Q: What does HISS+SOC give for V2Mo in P-3m1?
A: The calculated electronic band gap is 0.00 eV.

Task: estimate the GW (G₀W₀@HSE06) result for wurtzite aluminum arsenide in P63mc, hexagonal (+1.2% uniaxial strain along [0001]).
Answer: calculated electronic band gap 2.62 eV
As measured, unstrained AlAs (zincblende, F-43m) has a band gap of 2.15 eV (300 K, indirect).